Compound; Symmetry; Functional; Result
tetragonal ordered CdSn0.5Si0.5P2; I-4, no. 82; PET-OMat-S (machine-learned potential); "stiffness matrix element C44 45.79 GPa; Hill-averaged Poisson ratio 0.277; vL (polycrystal) 4.983 km s⁻¹; transverse sound velocity vt of the polycrystalline aggregate 2.770 km s⁻¹; θD^el 318.9 K"
ZrPdSi; P-62m; MACE-MPA-0 (machine-learned potential); "stiffness matrix element C44 118.9 GPa; Hill-averaged Poisson ratio 0.281; vL (polycrystal) 5.830 km s⁻¹; transverse sound velocity vt of the polycrystalline aggregate 3.218 km s⁻¹; θD^el 418.8 K"
rhombohedral Al1 H6 Y1; R-3m, no. 166; PET-MAD-S 1.6 (machine-learned potential); "stiffness matrix element C44 11.95 GPa; Hill-averaged Poisson ratio 0.273"
hexagonal ordered Cu3In0.5Al0.5; P-6m2, no. 187; PET-OMAD-S (machine-learned potential); "stiffness matrix element C44 46.95 GPa; Hill-averaged Poisson ratio 0.334; vL (polycrystal) 4.687 km s⁻¹; transverse sound velocity vt of the polycrystalline aggregate 2.343 km s⁻¹; θD^el 334.1 K"
Mg3PbSe4; I-42m; PET-OMAD-S (machine-learned potential); "stiffness matrix element C44 3.80 GPa; Hill-averaged Poisson ratio 0.435; vL (polycrystal) 3.324 km s⁻¹; transverse sound velocity vt of the polycrystalline aggregate 1.126 km s⁻¹; θD^el 124.2 K"
tetragonal Cu2 Mg1 Si1 Te4; I-42m, no. 121; PET-OMAD-S (machine-learned potential); "stiffness matrix element C44 25.45 GPa; Hill-averaged Poisson ratio 0.346; vL (polycrystal) 3.762 km s⁻¹; transverse sound velocity vt of the polycrystalline aggregate 1.824 km s⁻¹; θD^el 202.6 K"
tetragonal Co4 Mo1; I4/m, no. 87; MACE-MPA-0 (machine-learned potential); "stiffness matrix element C44 149.5 GPa; Hill-averaged Poisson ratio 0.276; vL (polycrystal) 6.312 km s⁻¹; transverse sound velocity vt of the polycrystalline aggregate 3.513 km s⁻¹; θD^el 516.3 K"
tetragonal Cu6 Ni1 Pt1; P4/mmm, no. 123; EAM (force field); "stiffness matrix element C44 90.59 GPa; Hill-averaged Poisson ratio 0.322; vL (polycrystal) 4.470 km s⁻¹; transverse sound velocity vt of the polycrystalline aggregate 2.291 km s⁻¹; θD^el 337.2 K"
rhombohedral Bi1 La1 O6 Sc2; R3, no. 146; SevenNet-l3i5 (machine-learned potential); "stiffness matrix element C44 57.64 GPa; Hill-averaged Poisson ratio 0.282; vL (polycrystal) 5.483 km s⁻¹; transverse sound velocity vt of the polycrystalline aggregate 3.020 km s⁻¹; θD^el 416.6 K"
MgAgAs; P4/nmm; PET-MAD-S 1.6 (machine-learned potential); "stiffness matrix element C44 27.54 GPa; Hill-averaged Poisson ratio 0.323; vL (polycrystal) 4.253 km s⁻¹; transverse sound velocity vt of the polycrystalline aggregate 2.174 km s⁻¹; θD^el 272.1 K"
rhombohedral ordered GeS0.25Se0.75; R-3m, no. 166; PET-MAD-S 1.6 (machine-learned potential); "stiffness matrix element C44 55.23 GPa; Hill-averaged Poisson ratio 0.238; vL (polycrystal) 4.462 km s⁻¹; transverse sound velocity vt of the polycrystalline aggregate 2.618 km s⁻¹; θD^el 309.4 K"
trigonal Cs1 Ge1 Sb1; P3m1, no. 156; PBEsol; "stiffness matrix element C44 19.33 GPa; Hill-averaged Poisson ratio 0.268; vL (polycrystal) 3.056 km s⁻¹; transverse sound velocity vt of the polycrystalline aggregate 1.720 km s⁻¹; θD^el 174.3 K"
Zn2ScIn3O8; R-3m; MACE-MPA-0 (machine-learned potential); "stiffness matrix element C44 51.74 GPa; Hill-averaged Poisson ratio 0.316; vL (polycrystal) 6.059 km s⁻¹; transverse sound velocity vt of the polycrystalline aggregate 3.146 km s⁻¹; θD^el 445.9 K"
hexagonal Rb1 Se4 Tl1 Y2; P-6m2, no. 187; PET-OMat-S (machine-learned potential); "stiffness matrix element C44 19.54 GPa; Hill-averaged Poisson ratio 0.258; vL (polycrystal) 3.468 km s⁻¹; transverse sound velocity vt of the polycrystalline aggregate 1.981 km s⁻¹; θD^el 210.2 K"
Cs2CdCl3I; I4mm; PET-MAD-S 1.6 (machine-learned potential); "stiffness matrix element C44 4.55 GPa; Hill-averaged Poisson ratio 0.290; vL (polycrystal) 2.598 km s⁻¹; transverse sound velocity vt of the polycrystalline aggregate 1.412 km s⁻¹; θD^el 141.0 K"
MgY2Ag; P4mm; PET-OMat-S (machine-learned potential); "stiffness matrix element C44 28.84 GPa; Hill-averaged Poisson ratio 0.300; vL (polycrystal) 3.814 km s⁻¹; transverse sound velocity vt of the polycrystalline aggregate 2.039 km s⁻¹; θD^el 229.7 K"